DD-PBE0 on HSE06 geometries run on α-gallium(III) nitride, Cu substitutional on Ga, charge 0, spin 1, about Cs symmetry, nucleus: Ga with 4 N at 1.94 to 1.96 Å, 3.19 Å from the atom with the most spin, mean of 2 alike (remark: the isotropic part lacks core polarization) finished: Fermi contact term for ⁶⁹Ga = -21.7 MHz, ⁶⁹Ga anisotropic hyperfine parameter b (A∥ = a + 2b) = 0.91 MHz
HSE06 run on InGaZnO4 [P2/m], F on O's site next to Li on Zn's site, Ga and Zn ordered in rows, charge +2, spin 1, on the O site with 3 In and 1 Zn at a mean 2.12 Å, about C1 symmetry, nucleus: Ga with 5 O at 1.87 to 2.11 Å, 1.91 Å from the atom with the most spin (remark: the isotropic part lacks core polarization) finished: Fermi contact term for ⁶⁹Ga = -40.8 MHz, ⁶⁹Ga anisotropic hyperfine parameter b (A∥ = a + 2b) = 0.52 MHz
HSE06 run on beta-Ga2O3 [C2/m], Ge on Ga's site next to a vacancy of Ga, charge 0, spin 1, on the Ga site with 4 O at a mean 1.84 Å and the Ga site with 4 O at a mean 1.84 Å, about C2h symmetry, nucleus: Ga with 6 O at 1.92 to 2.11 Å, 3.47 Å from the atom with the most spin, mean of 2 alike (remark: the isotropic part lacks core polarization) finished: Fermi contact term for ⁶⁹Ga = -0.98 MHz, ⁶⁹Ga anisotropic hyperfine parameter b (A∥ = a + 2b) = 0.21 MHz
DD-PBE0 on HSE06 geometries run on zinc blende gallium(III) phosphide, Ga vacancy, charge -2, spin 1/2, about C3v symmetry, nucleus: Ga with 4 P at 2.33 to 2.40 Å, 5.8 Å from the atom with the most spin, mean of 3 alike (remark: the isotropic part lacks core polarization) finished: Fermi contact term for ⁶⁹Ga = 29.2 MHz, ⁶⁹Ga anisotropic hyperfine parameter b (A∥ = a + 2b) = 3.94 MHz
HSE06 run on zinc blende gallium(III) arsenide, Ga on the As site, charge -1, spin 1/2, about C3v symmetry, nucleus: Ga with 3 As at 2.45 to 2.46 Å and 1 Ga at 2.55 Å, 2.55 Å from the atom with the most spin (remark: the isotropic part lacks core polarization) finished: Fermi contact term for ⁶⁹Ga = 536 MHz, ⁶⁹Ga anisotropic hyperfine parameter b (A∥ = a + 2b) = 70.1 MHz